First-principles data

| crystal | space group | functional | D_calc [g/cm^3] | average nearest-neighbor distance ⟨dNN⟩ [angstrom] | cell parameter a [angstrom] | c-axis lattice parameter [angstrom] | average distance from the Sc site to its 12 nearest neighbors [angstrom] |
|---|---|---|---|---|---|---|---|
| NaScTi2O6 | P4/mmm | DFT (PBEsol) | 3.938 | 2.046 | 3.792 | 7.614 | 2.562 |
| ScY | P-6m2 | DFT (LDA) | 4.255 | 3.266 | 3.399 | 5.220 | 3.333 |